First-principles data

PET-MAD-S 1.6+D3(BJ) (machine-learned potential) gives ZrSnSSe3 [Cm, No. 8] a bulk modulus of 33 GPa.
PET-OMat-S (machine-learned potential) gives V2FePd intermetallic [P4/mmm, No. 123] a bulk modulus of 196 GPa.
PET-OMat-S (machine-learned potential) gives Cd2HgSeTe2 [P3m1, No. 156] a bulk modulus of 37 GPa.
DFT-PBEsol predicts that Zn4Te2SSe [Amm2, No. 38] has a bulk modulus of 59 GPa.
rigid-ion Morse (force field) predicts that the barium strontium zirconium oxide Ba3SrZr4O12 [Pm, No. 6] (remark: doubtful) has a bulk modulus of 181 GPa.
DFT-PBEsol predicts that the aluminum sulfide Al2S3 [R-3c, No. 167] has a bulk modulus of 103 GPa.
PET-OMAD-S+D3(BJ) (machine-learned potential) predicts that AlIn2Ga9Se12 [P31m] has a bulk modulus of 37 GPa.
MACE-MPA-0+D3(BJ) (machine-learned potential) gives ordered Sb2S1.5Te1.5 [P2_1/m, No. 11] a bulk modulus of 24 GPa.
WC predicts that LiAg2Br3 [Cmmm] has a bulk modulus of 43 GPa.
PET-OMAD-S+D3(BJ) (machine-learned potential) gives BiSbSTe2 [R3m, No. 160] a bulk modulus of 47 GPa.
PET-OMat-S (machine-learned potential) predicts that ordered Sc0.5In0.5N [C2/m, No. 12] has a bulk modulus of 177 GPa.
DFT-PBEsol predicts that the magnesium zinc tin oxide MgZnSn4O10 [Amm2, No. 38] has a bulk modulus of 146 GPa.